Calculated properties

| Crystal | Case | Theory | Remark | Energy of reaction for ligand uptake [eV] |
|---|---|---|---|---|
| α-AlF3(01-12) at the hexacoordinated surface site | reaction AlBr2* + F* + SiBr4(g) → AlBr3* + SiFBr3(g) at a top Al atom (originally bonded to 6 F), 1.92 nm² surface cell | r2SCAN+rVV10 | not checked against measurements; a state may be metastable | 1.35 |